With hybrid DFT (HSE06), we obtain for Cr on the Sn site (Cr_Sn) in cassiterite (tin dioxide) (charge -1, spin 3/2, about D2h symmetry, nucleus: Cr with 6 O at 2.02 to 2.03 Å, part of the defect and with the most spin) (remark: not checked against measurements) a nuclear quadrupole coupling e²qQ/h of ⁵³Cr of -3.46 MHz and a ηQ of 0.44. Calculations on Cr on the Si site (Cr_Si) in sinoite (disilicon dinitride oxide) (charge 0, spin 1, about C1 symmetry, nucleus: Cr with 1 O at 1.73 Å and 3 N at 1.82 to 1.84 Å, part of the defect and with the most spin) with hybrid DFT (HSE06) (remark: not checked against measurements) yield a nuclear quadrupole coupling e²qQ/h of ⁵³Cr of -4.20 MHz and a ηQ of 0.68.